Simulation summary

At the DFT-PBEsol level, Br₂ClHK₄ (P2/m, No. 10) shows a mean distance from the K site to its 6 nearest neighbours of 3.151 Å.
At the DFT-r2SCAN level, K₂NiO₄Pb (P2/m, No. 10) shows a mean distance from the K site to its 6 nearest neighbours of 2.685 Å.
At the DFT-HSE06 level, ClF₃H₂K₆ (Cm, No. 8) shows a mean distance from the K site to its 6 nearest neighbours of 2.826 Å.